Calculated properties

PBEsol predicts that the (100) surface of C1 Nb2 Te1 in Imm2 (9.6 Å thick) has a work function of 4.3 eV.

PBE predicts that a two-dimensional (2D) nanosheet of titanium diselenide has a work function of 5.4 eV.

PBE+D3 gives the (010) surface of As1 Ga1 In2 Sb2 in Imm2 (6.7 Å thick) a work function of 4.5 eV.

PBEsol predicts that the (10-10) surface of intermetallic ZrTi2 in P6/mmm (12.1 Å thick) has a work function of 3.6 eV.

PBE gives the (001) surface of Ru2GeSi in P21 (9.5 Å film) a work function of 4.5 eV.

PBE gives the (110) surface of iron cobalt boride (FeCoB) in Fmmm (5.3 Å thick) a work function of 4.2 eV.

LDA gives the (100) surface of cobalt nickel silicide (CoNiSi4) in Pmmn (3.8 Å thick) a work function of 4.8 eV.

PBEsol predicts that the neutral Nb vacancy in a sheet of niobium diselenide (36 atoms/cell) has a work function of 5.5 eV.

PBEsol gives the (001) surface of tantalum nitride (Ta4N5) in I4/m (4.3 Å thick) a work function of 3.1 eV.

LDA predicts that the (11-20) surface of zirconium molybdenum nitride (ZrMoN2) in P-6m2 (5.9 Å thick) has a work function of 3.5 eV.

PBE gives the (100) surface of HfNi2Si2 in I4/mmm (7.4 Å film) a work function of 4.7 eV.

PBEsol predicts that the (10-10) surface of intermetallic Au2CuSn3 in P-3m1 (11.1 Å thick) has a work function of 4.4 eV.